Calculated properties

r²SCAN run on Li4Ir3SnC (P3m1) finished: ρ = 9.65 g/cm^3, atomisation energy per atom = 4.46 eV per atom, N(EF) = 0.33 per eV per atom
r²SCAN run on CaCu3O4 (Pm-3n) finished: ρ = 5.74 g/cm^3, E_hull (compound itself excluded from the hull) = -11 meV/atom, atomisation energy per atom = 4.54 eV per atom
r²SCAN+rVV10 run on GdTi3Te6 (R-3) finished: ρ = 6.11 g/cm^3, E_hull (compound itself excluded from the hull) = 51 meV/atom, atomisation energy per atom = 4.42 eV per atom, N(EF) = 0.18 per eV per atom
r²SCAN run on Ti2TcGa (P4/mmm, no. 123) finished: ρ = 7.17 g/cm^3, E_hull (compound itself excluded from the hull) = 37 meV/atom, atomisation energy per atom = 5.20 eV per atom, N(EF) = 0.27 per eV per atom
r²SCAN run on dilithium chromate (I-42d, no. 122) finished: ρ = 2.67 g/cm^3, E_hull (compound itself excluded from the hull) = 13 meV/atom, atomisation energy per atom = 4.70 eV per atom [lab value: Li2CrO4 (phenacite structure, R-3): density 2.426 g/cm³]
r²SCAN+U run on Cs2VF7 (P4/nmm, no. 129) finished: ρ = 3.55 g/cm^3, E_hull (compound itself excluded from the hull) = 91 meV/atom
r²SCAN run on Re2Al3Si (C2, no. 5), without spin polarization finished: ρ = 9.61 g/cm^3, atomisation energy per atom = 5.46 eV per atom, N(EF) = 0.81 per eV per atom
GGA-PBEsol run on VMn4P4 (I4/m, no. 87) finished: ρ = 5.93 g/cm^3, N(EF) = 0.61 per eV per atom